PET-OMat-S (machine-learned potential) predicts that the calcium platinum manganese silicide CaPtMnSi2 (I-4m2) (remark: without LO-TO splitting) has a highest optical phonon frequency at Γ of 376 cm-1.